Simulation summary

m-hafnium(IV) oxide, N-for-O substitution adjacent to an interstitial H atom ($\mathrm{N_{O}}$–$\mathrm{H_{i}}$), on the O site with 3 Hf neighbours at a mean 2.08 Å, net spin 1 μB at charge +3 and 0 μB at charge +2, in a metastable form at charge +3 by DD-r2SCAN (remark: it has rearranged away from the named sites; one charge is never the lowest (negative U); the pair isn't bound at some charges; such values missed their lab check) → vertical emission energy if radiative (electron capture at charge +3) 4.11 eV